HSE06 run on K2Sb2SSe3 (space group P1, #1) finished: computed smallest direct gap = 2.123 eV, hole mass (harmonic mean over directions) = 1.030 m_e
r2SCAN run on ScWN3 (space group Pmc21) finished: onset of strong absorption (10 per μm) = 2.680 eV, reflectance at 589 nm = 31.75 %, refractive index at 589 nm = 3.581, extinction coefficient at 589 nm = 0.021, refractive index at 193 nm = 2.100, extinction coefficient at 193 nm = 2.075
r2SCAN+rVV10 run on B7N2P2As3 (space group Cm) finished: formation energy = -0.15 eV/atom
PBEsol run on Fe6CoAl intermetallic (space group P4/mmm, #123) finished: magnetic moment = 1.90 μB/atom
optPBE-vdW run on CePtIn2 intermetallic (space group Cmcm, #63) finished: magnetic moment = 0.16 μB/atom
r2SCAN+SOC run on Nb2NiBi intermetallic (space group P2_1/m, #11), +0.5% biaxial strain in the (010) plane finished: volume = 18.4 Å³/atom
PET-OMat-S (machine-learned potential) run on lead magnesium tin selenide Pb3MgSnSe5 (space group R-3m, #166), R-3m order with 0% unlike pairs finished: energy relative to the R3m order = -1.399 meV/atom
PET-MAD-S 1.6 (machine-learned potential) run on Ni2Au3CuSn6 intermetallic (space group P-31c, #163), at 8 GPa finished: volume = 18.5 Å³/atom
r2SCAN+D3(BJ) run on C7H8S (space group P2_1, #4) finished: electron effective mass = 1.42 m_e
rev-vdW-DF2 run on Sb2Te3 (space group R-3m, #166) finished: volume = 31.9 Å³/atom
r2SCAN+rVV10 run on HfSTe (space group Aem2, #39) finished: lattice constant a = 13.03 Å, lattice constant b = 3.805 Å, lattice constant c = 6.562 Å, density = 6.906 g/cm³, mean distance to the nearest neighbour = 2.650 Å
PBEsol run on lead silver aluminum selenide PbAg2AlSe4 (space group I222, #23) finished: formation energy = -0.38 eV/atom
r2SCAN run on BaAg2SnSe3Te (space group P1, #1), -2% biaxial strain in the (001) plane finished: computed smallest direct gap = 0.495 eV
PBEsol run on MnFe4Al3 intermetallic (space group P4/mmm, #123), +2% uniaxial strain along [001], other dimensions held (remark: doubtful) finished: energy relative to the unstrained cell = 4.688 meV/atom, uniaxial stress, positive in tension = 6.188 GPa
PBEsol run on magnesium copper zinc selenide MgCuZn2Se4 (space group I-42m, #121), +2% uniaxial strain along [100], other dimensions held finished: density of states within about 0.2 eV of the Fermi level = 0.634 states/eV per atom, energy relative to the unstrained cell = 1.962 meV/atom, uniaxial stress, positive in tension = 1.374 GPa
r2SCAN+D4 run on CTe2 (space group Cmce, #64) finished: volume = 34.6 Å³/atom